Task: estimate the DFT-r2SCAN result for CuAu<sub>3</sub> [I4/mmm, tetragonal].
Answer: avg. Im ε<sub>inter</sub> for λ from 800 to 2500 nm 19

Task: estimate the DFT-r2SCAN result for rhombohedral nickel subsulfide.
Answer: avg. Im ε<sub>inter</sub> for λ from 800 to 2500 nm 46

Q: What does DFT-r2SCAN give for Sr<sub>2</sub>MgRh<sub>4</sub>P<sub>3</sub> [P-4m2, tetragonal]?
A: The avg. Im ε<sub>inter</sub> for λ from 800 to 2500 nm is 32.

Task: estimate the r2SCAN+rVV10 result for Ca<sub>2</sub>AuSb [Amm2, orthorhombic].
Answer: avg. Im ε<sub>inter</sub> for λ from 800 to 2500 nm 8.0